First-principles data

bixbyite In2O3 [Ia-3], Be on In's site, charge 0, spin 1/2, on the In site with 6 O at a mean 2.19 Å, about C1 symmetry, nucleus: In with 6 O at 2.09 to 2.21 Å, 2.18 Å from the atom with the most spin; DD-PBE0 on HSE06 geometries (remark: a lower, rearranged state exists); e²Qq/h of ¹¹⁵In: -175 MHz; N↑ − N↓ in the atom's Voronoi cell: -0.009 electrons